Simulation summary

Task: estimate the AM05 result for TiCr3CuTe8 in R3m (remark: doubtful: it includes the strain energy of another functional's geometry).
Answer: ΔH<sub>mix</sub> relative to Ti<sub>4</sub>CuTe<sub>8</sub> (F-43m) and Cr<sub>4</sub>CuTe<sub>8</sub> (F-43m) 3.828 meV per atom